Simulation summary

* O₂ molecule at an interstitial site in amorphous InGaZnO with an In:Ga:Zn ratio of 2:1:3, charge -2, as a peroxide ion, with O bonded to In at 2.17 Å, In at 2.22 Å, and O bonded to Zn at 1.93 Å, In at 2.16 Å: DFT (r2SCAN) (remark: a learned potential made the glass) O–O bond distance 1.477 angstrom, harmonic wavenumber of the highest localised defect vibration (host immobilised) 892 cm⁻¹, Bader charge averaged over those O atoms -0.70 e